formula; symmetry; case; method; remark; result; measured
ZnSiF₆; P4/mmm, No. 123; -; rev-vdW-DF2; -; formation energy -2.6 eV per atom; -
BaMnAu₂; P4/mmm, No. 123; +1% biaxial strain parallel to (110), zero out-of-plane strain; DFT-PBEsol; -; net magnetic moment 1.1 μB per atom; -
AlN; Fm-3m; -; DFT-PBE; -; formation energy -1.2 eV per atom; AlN (P63mc): formation enthalpy -318 kJ/mol (298.15 K)
RuNiSi₂; P4/mmm, No. 123; at 1.5 GPa; DFT-PBEsol; -; change in volume -0.579 %; -
Pt3In3Sn2; Pmm2; -1% biaxial strain in the (100) plane; DFT-PBE; doubtful: the k-mesh, or the interpolation on it, may be too coarse; "longest distance from In to its first shell of neighbours 3.202 Å; strain normal to the (100) plane 1.242 %"; -
cubic CsPbCl₃; -; -; DFT (LDA); -; theoretical band gap 1.9 eV; -
WAsBr; P6̄m2, No. 187; -; optB86b-vdW; -; formation energy 0.0 eV per atom; -
SnSiO₄; Pc, No. 7; biaxially strained by +4.5% in the (001) plane; DFT-PBEsol; -; theoretical band gap 3.1 eV; -